Simulation summary

crystal & case & functional & remark & result \\
\hline
fluorine-functionalized amorphous HfO2 at a coverage of 6.7 F/nm² & reaction Mo(CO)6 → Mo(CO)5* + CO, lateral cell area: 1.19 nm² & optB88-vdW//r2SCAN+rVV10 & r2SCAN+rVV10 missed its lab check on barriers; includes a rearrangement of the surface; one patch of a glass that a learned potential made; the slab has a lower form & reaction barrier from the adsorbed state 1.34 eV \\
amorphous Si3N4 with 4.3 NH2 and 4.3 NH per nm² & reaction Ru(acac)2(CO)2 → Ru(acac)2(CO)* + CO (Ru(acac)2(CO)2 = bis(acetylacetonato)dicarbonylruthenium), 2.33 nm² cell & optB88-vdW//r2SCAN+rVV10 & r2SCAN+rVV10 missed its lab check on barriers; its edge-sharing tetrahedra may be unusually reactive; one patch of a glass that a learned potential made; the saddle may be that of another motion; the slab has a lower form & reaction barrier from the adsorbed state 1.91 eV; TS energy relative to separated reactants 0.70 eV \\
pristine Cu(111) & reaction Mo(PhEt)2 → Mo(PhEt)* + PhEt* (Mo(PhEt)2 = bis(ethylbenzene)molybdenum), lateral cell area: 1.48 nm² & r2SCAN+rVV10 & this method missed its lab check on barriers; crowded by its periodic images; the adsorbed molecule is an ion; the path was followed in a higher electronic state; the saddle covers only part of the step & reaction barrier from the adsorbed state 1.44 eV \\
H-covered Si0.5Ge0.5(100)-(2×1) in which both atoms of every dimer carry one H each & reaction Ge-H* + MoF6 → Ge-MoF5* + HF, lateral cell area: 1.22 nm² & rev-vdW-DF2//r2SCAN+rVV10 & r2SCAN+rVV10 missed its lab check on barriers; a higher saddle may lie on the way; an electron probably moves on adsorption; one random arrangement of the alloy; the path was followed in a higher electronic state & reaction barrier from the adsorbed state 1.46 eV \\
Si(100)-(2×1), with one H on each dimer atom & reaction Mo(NtBu)2(NMe2)2 → MoC12H30N4(H)* (in which the surface's Si-H bond parts, with what it took from the surface in brackets; Mo(NtBu)2(NMe2)2 = bis(tert-butylimido)bis(dimethylamido)molybdenum), 2.36 nm² cell & HSE06-D3(BJ)//r2SCAN+rVV10 & r2SCAN+rVV10 missed its lab check on barriers; from a constrained structure, not a true saddle & reaction barrier from the adsorbed state 0.31 eV; TS energy relative to separated reactants -0.53 eV \\
clean (100)-oriented TiN surface & reaction SiMe2(nOct)(NMe2) → C12H28NSi* + H* (by C-H scission, on the surface's metal atoms; SiMe2(nOct)(NMe2) = (dimethylamino)dimethyl(octyl)silane), lateral cell area: 1.78 nm² & rev-vdW-DF2//r2SCAN+rVV10 & r2SCAN+rVV10 missed its lab check on barriers; crowded by its periodic images & reaction barrier from the adsorbed state 1.81 eV; TS energy relative to separated reactants 0.26 eV \\
a-TiO2 (4.1 OH nm⁻²) holding the O-Ru(C5H5)(CO)2* left by the reaction of dicarbonyl(cyclopentadienyl)ethylruthenium with O-H*, which releases C2H6 & reaction Ru(C5H5)(CO)2* + H2 → RuH(CO)2* + CpH, lateral cell area: 1.46 nm² & rev-vdW-DF2//r2SCAN+rVV10 & not checked against measurements; one patch of a glass that a learned potential made & reaction barrier from the adsorbed state 2.27 eV; TS energy relative to separated reactants 2.19 eV; ΔE_rxn (separated reactants → adsorbed products) 0.60 eV; energy of the separated products relative to the separated reactants 2.54 eV; by-product desorption energy 1.94 eV \\
pristine Ru(10-10) & reaction RuO4 → RuO3* + O*, lateral cell area: 0.92 nm² & r2SCAN+rVV10 & this method missed its lab check on barriers; a bond of the adsorbed molecule is much longer than in the gas; a higher saddle may lie on the way; other bonds change too; r2SCAN+rVV10's magnetism here may be an artefact & reaction barrier from the adsorbed state 0.60 eV \\